DFT results

[HSE06-D3(BJ)//r²SCAN+rVV10] Si(100)-(2×1), with one Cl on each dimer atom, etch step Cl(g) → Cl (on the site's own Si), with the surface's Ge-Si (the named bond) parted (the first reaction of Cl• near the Si-Ge back bond of (*Ge)(*Si)SiCl2; once the site has reacted with 1 Cl2; Ge in place of one of the site's Si neighbours), 1.18 nm² cell (remark: this method missed its lab check on barriers; another bond may react more easily; includes the strain of a crowded layer; semilocal DFT tends to lower or remove radicals' barriers; the path was followed in a higher electronic state; the saddle may be that of another motion): energy barrier from the adsorbed state = 0.13 eV, energy barrier for the back reaction = 2.38 eV
[r²SCAN+rVV10] α-cristobalite SiO2(101) with 4.9 single silanols per nm², reaction Sn-O-H* + HfCl4 → Sn-O-HfCl3* + HCl (next cycle's ligand exchange; following O-H* + SnCl4 → O-SnCl3* + HCl and then O-SnCl3* + H2O → O-SnCl2(OH)* + HCl and then O-SnCl2(OH)* + H2O → O-SnCl(OH)2* + HCl and then O-SnCl(OH)2* + H2O → O-Sn(OH)3* + HCl; the grafted Sn is bonded to one O and one OH of the surface), 1.63 nm² cell (remark: this method missed its lab check on barriers; a lower path may exist): energy barrier measured from the adsorbed state = 1.07 eV, transition-state energy relative to the separated reactants = -0.75 eV, reverse reaction barrier relative to the adsorbed product state = 0.00 eV, energetic span δE, max(Ej − Ei) with state j after state i, desorption included = 1.49 eV